[r²SCAN] Ba4Ge2Te5Se3 in P1, No. 1: shear modulus = 13 GPa, E-modulus = 32 GPa
[GGA-PBEsol] calcite-type gallium borate: shear modulus = 108 GPa, E-modulus = 274 GPa
[GGA-PBEsol] Hf36CuSn18P17 in P-3m1: shear modulus = 37 GPa, E-modulus = 101 GPa
[r²SCAN] Ti-W-Tc compound TiWTc2 in Fm-3m, No. 225: shear modulus = 139 GPa, E-modulus = 357 GPa